## Ba$_2$O$_7$Si$_2$Tl$_2$ (R$\bar{3}$m, rhombohedral)
DD-r²SCANH with spin-orbit coupling results
energy by which the lowest direct gap exceeds the band gap with the DD-r2SCANH functional: 0.51 eV

## KSr(CO$_3$)F (potassium strontium carbonate fluoride) (P$\bar{6}$m2, hexagonal)
DD-r²SCANH with spin-orbit coupling results
energy by which the lowest direct gap exceeds the band gap with the DD-r2SCANH functional: 0.00 eV

## Bi$_2$O$_6$Sr (P$\bar{3}$1m, trigonal)
DD-r²SCANH with spin-orbit coupling results
energy by which the lowest direct gap exceeds the band gap with the DD-r2SCANH functional: 0.11 eV

## rhombohedral LaOF (R-3m)
DD-r²SCANH with spin-orbit coupling results
energy by which the lowest direct gap exceeds the band gap with the DD-r2SCANH functional: 0.00 eV

## O$_6$SnZr$_2$ (C2/m, monoclinic)
DD-r²SCANH with spin-orbit coupling results
energy by which the lowest direct gap exceeds the band gap with the DD-r2SCANH functional: 0.17 eV

## La2AlO3N (I4mm)
DD-r²SCANH with spin-orbit coupling results
energy by which the lowest direct gap exceeds the band gap with the DD-r2SCANH functional: 0.00 eV

## CsGeI$_3$ (cesium germanium triiodide) (R3m, rhombohedral)
DD-r²SCANH with spin-orbit coupling results
energy by which the lowest direct gap exceeds the band gap with the DD-r2SCANH functional: 0.00 eV

## Cs$_2$O (caesium oxide) (P$\bar{3}$m1, trigonal)
DD-r²SCANH with spin-orbit coupling results
energy by which the lowest direct gap exceeds the band gap with the DD-r2SCANH functional: 0.63 eV

## MoO$_5$Tl$_4$ (C2, monoclinic)
DD-r²SCANH with spin-orbit coupling results
energy by which the lowest direct gap exceeds the band gap with the DD-r2SCANH functional: 0.23 eV

## AsCsO$_6$W (Fddd, orthorhombic)
DD-r²SCANH with spin-orbit coupling results
energy by which the lowest direct gap exceeds the band gap with the DD-r2SCANH functional: 0.03 eV

## AlLi$_2$S$_4$Tl (I$\bar{4}$2m, tetragonal)
DD-r²SCANH with spin-orbit coupling results
energy by which the lowest direct gap exceeds the band gap with the DD-r2SCANH functional: 0.03 eV

## Cs3LaI4Br2 (P42/m)
DD-r²SCANH with spin-orbit coupling results
energy by which the lowest direct gap exceeds the band gap with the DD-r2SCANH functional: 0.00 eV

## LiLuS$_2$ (R$\bar{3}$m, rhombohedral)
DD-r²SCANH with spin-orbit coupling results
energy by which the lowest direct gap exceeds the band gap with the DD-r2SCANH functional: 1.24 eV

## ZrPtSn (F-43m)
DD-r²SCANH with spin-orbit coupling results
energy by which the lowest direct gap exceeds the band gap with the DD-r2SCANH functional: 0.97 eV

## CsLiRe2O8 (P-3m1)
DD-r²SCANH with spin-orbit coupling results
energy by which the lowest direct gap exceeds the band gap with the DD-r2SCANH functional: 0.00 eV

## fergusonite LaNbO4 (C2/c)
DD-r²SCANH with spin-orbit coupling results
energy by which the lowest direct gap exceeds the band gap with the DD-r2SCANH functional: 0.15 eV